Simulation summary

According to a collision-limit estimate on PBE0-D3(BJ), the gas-phase reaction TiCl(OMe)3 → Ti(OMe)3 + Cl (remark: not checked against measurements) has a log10 of an upper bound on the high-pressure rate constant in s⁻¹ (200 °C) of -26.9, a log10 of an upper bound on the high-pressure rate constant in s⁻¹ (300 °C) of -18.9 and a log10 of an upper bound on the high-pressure rate constant in s⁻¹ (400 °C) of -13.3.
According to a collision-limit estimate on r2SCAN-D4//PBE0-D3(BJ), the gas-phase reaction HfCl3(hmds) → HfCl3 + hmds (hmds: bis(trimethylsilyl)amido) (remark: not checked against measurements) has a log10 of an upper bound on the high-pressure rate constant in s⁻¹ (200 °C) of -29.3, a log10 of an upper bound on the high-pressure rate constant in s⁻¹ (300 °C) of -20.6 and a log10 of an upper bound on the high-pressure rate constant in s⁻¹ (400 °C) of -14.5.